{"compound": "6-layer WS2 stacked AbA CaC AbA CaC AbA BcB from the bottom up", "system": "site order: bottom to top, uppercase = anion", "method": "optB86b-vdW", "remark": "not checked against measurements", "valence-band maximum (VBM) vs. vacuum above the slab [eV]": -5.391, "energy of the conduction band bottom with the top-side vacuum level set to zero [eV]": -4.306}
{"compound": "rhombohedral LaAlO3", "system": "Hf_Al–V_La complex, lowest-energy configuration for each charge state", "method": "HSEsol", "remark": "rough, as the host's stress is far from linear; not checked against measurements", "relaxation volume (charge state -1, electron reservoir at the VBM) [Å³]": 14.1, "Ω_rel for q = -1 with E_F at the conduction-band minimum [Å³]": 15.8}
{"compound": "diffusion of the interstitial N along the coincidence interface of Al-terminated θ-CuAl2(001) with O-terminated α-quartz SiO2(0001)", "system": "near-coincidence 3:5 cell, rotated through 15°, SiO2 layer under 3.5% and -0.4% in-plane strain", "method": "RPBE", "remark": "the same calculation in r2SCAN missed its lab check; an idealized interface; some host atoms leave their sites in the lowest form", "defect segregation energy with respect to bulk CuAl2 (negative = bound) [eV]": -1.26}
{"compound": "intermediate in the aqueous oxidation of the Ge-Ge bond of Ge(OH)2F-GeH3 (a cluster model of germanium) by H2O2", "system": "3 further explicit waters, etchant at 1 mol/L, multistep oxidation; at this point: adduct", "method": "ωB97M-V/SMD//B3LYP-D4", "Ge-Ge Wiberg bond order (bond to the leaving group)": 0.90, "charge of the central Ge in Knizia's intrinsic atomic orbital scheme [e]": 1.37, "charge of the departing Ge atom in the intrinsic atomic orbital basis [e]": 0.25}